DFT results

formula  symmetry  case  method  remark  dipolar ⁶³Cu hyperfine coupling A_dip (A∥ = A_iso + 2A_dip) [MHz]
monoclinic hafnium oxide  -  (Cu_i–Ba_Hf) defect complex, charge +1, spin 1, about C1 symmetry, nucleus: Cu with 4 O at 1.90 to 1.93 Å and 2 Hf at 2.55 to 2.56 Å, part of the defect and with the most spin  DD-PBE0 on HSE06 geometries  transition-metal guests' couplings missed their lab check; the orbital term is left out, and may be large  -125
α-Al2O3  R-3c  C on O's site next to interstitial Cu, charge +1, spin 1, about C1 symmetry, nucleus: Cu with 1 C at 1.89 Å, 5 O at 1.98 to 2.11 Å and 2 Al at 2.21 to 2.27 Å, part of the defect, 1.89 Å from the atom with the most spin  r2SCAN on HSE06 geometries  transition-metal guests' couplings missed their lab check; the orbital term is left out, and may be large  102